According to r2SCAN, K2SeI4 (I4/mmm) (+2.25% shear strain between [001] and [110]) has an avg. NN distance r$_{NN}$ of 3.058 Å, a shortest bond length from Se to its first coordination sphere of 2.823 Å and a first-shell Se bond distance (max.) of 2.823 Å.
According to HSE06, FeNiPd2P2 (P-4m2) has a volume of 12.3 Å³ per atom.
At the r2SCAN level, orthorhombic Al$_{3}$In (No. 65) shows a total EPC strength λ of 0.703 and an electronic mean free path ℓ at 300 K of 11.68 nm.
At the LDA level, Co2IrAl3 (P4/mmm) shows a net spin moment of 0.00 μB/atom.
According to r2SCAN, trigonal Zn$_{2}$CdMgO$_{4}$ (No. 156) has a volume of 12.8 Å³ per atom.
According to r2SCAN, hexagonal ZnCuAs (No. 186) has a unit-cell parameter a of 4.145 Å, a lattice parameter c of 7.151 Å, a crystallographic density D$_{x}$ of 6.364 g cm⁻³, an avg. NN distance r$_{NN}$ of 2.417 Å, a shortest bond length from As to its first coordination sphere of 2.411 Å and a first-shell As bond distance (max.) of 2.653 Å.
According to HSEsol+SOC, cubic InTa$_{3}$ (No. 223) (6 GPa) has a DOS within ~0.2 eV of E$_{F}$ of 1.123 states/eV per atom.
According to HSE06, monoclinic K$_{2}$GeBr$_{4}$ (No. 12) (biaxially strained by +0.5% in the (001) plane) has a calculated band gap of 3.11 eV.